DFT results

r²SCAN+rVV10 predicts that wurtzite GaN alloyed with Sc at 8.33% of the cation sites ((0001)-oriented film at +2% biaxial strain, single Ga₄₄Sc₄N₄₈ special quasirandom structure) has a mean Ga charge state from Bader partitioning, positive for electron loss of 1.65 e, a mean Sc charge state from Bader partitioning, positive for electron loss of 1.91 e and a mean N charge state from Bader partitioning, positive for electron loss of -1.68 e.
PBE0-D3(BJ) gives the gas-phase reaction Al(vinyl)Cl2 → AlCl2 + vinyl (remark: not checked against measurements) a ΔH_diss(298 K) of the bond of 367.1 kJ mol⁻¹ and an entropy of reaction at 298 K and 1 bar of 170 J/(mol K).
ωB97M-V/SMD//B3LYP-D4 gives Si–N bond cleavage by H2O, aided by H₂PO₄⁻(aq), in the Si(NH₂)₃-NHSiH₃ cluster model of silicon nitride (plus 3 explicit H2O, etchant conc. 1 M, proceeding associatively) (remark: this method missed its lab check) a relative electronic energy of the pre-reactive complex (separated reactants set to zero) of -47.1 kJ mol⁻¹, an electronic energy of transition state 1 (silicon–oxygen bond formation) referenced to the infinitely separated reactants of -24.7 kJ mol⁻¹, an electronic energy of the first intermediate (adduct) relative to the separated reactants of -48.2 kJ mol⁻¹, a second-step (H transfer) transition-state electronic energy relative to the reactants at infinite separation of -43.9 kJ mol⁻¹, an INT2 (adduct) electronic energy relative to infinitely separated reactants of -86.0 kJ mol⁻¹ and an electronic energy of the third transition state (hydrogen transfer) with respect to the separated reactants of -55.9 kJ mol⁻¹.
rev-vdW-DF2 gives adsorbed cyclo-CCH(O)CHCCHCH on the (110) surface of tungsten a minimum adsorbate–surface O–W distance of 2.09 Å, a minimum adsorbate–surface C–W distance of 2.16 Å, an O-C bond length of the adsorbed species of 1.51 Å and a longest C-C bond length in the adsorbate of 1.52 Å.
harmonic transition-state theory on rev-vdW-DF2 gives the formation of Ti(NH₃)* and N(CH₃)₂* from Ti(N(CH₃)₂)(NH₃)* on TiN(100) terminated by both N and Ti atoms (remark: this method missed its lab check on barriers; only an estimate, as no saddle converged) a log10 k_fwd (s⁻¹) at 200 °C of -0.1, a log10 k_fwd (s⁻¹) at 300 °C of 2.4, a log10 k_fwd (s⁻¹) at 400 °C of 4.1 and a log10 of the reverse reaction rate per site in s⁻¹ at unit coverages and 300 °C of 13.1.
PBE0-D3(BJ)//ωB97X-D3(BJ) predicts that the gas-phase ion-pair formation e⁻ + Mg(iPr)Cl → MgCl⁻ + iPr⁺ + e⁻ (remark: not checked against measurements) has a 0 K thermochemical threshold energy of 7.85 eV.
PBEsol on HSE06 geometries gives the O_N–C_Si center in beta-trisilicon tetranitride (charge -2, spin 1/2, on the N site with 3 Si at a mean 1.74 Å, about C1 symmetry, nucleus: Si with 4 N at 1.74 to 1.76 Å, 2.92 Å from the atom with the most spin) (remark: the isotropic part lacks core polarization) a Si-29 contact hyperfine constant of -37.7 MHz and an anisotropic ²⁹Si hyperfine constant b (A∥ = a + 2b) of -3.02 MHz.
a collision-limit estimate on ωB97M-V//PBE0-D3(BJ) gives the gas-phase reaction Ta(NtBu)(NH2)3 → Ta(NtBu)(NH2)2 + NH2 (remark: not checked against measurements) an upper limit of log10 k∞ (k∞ in s⁻¹) at 200 °C of -28.1, an upper limit of log10 k∞ (k∞ in s⁻¹) at 300 °C of -19.9 and an upper limit of log10 k∞ (k∞ in s⁻¹) at 400 °C of -14.2.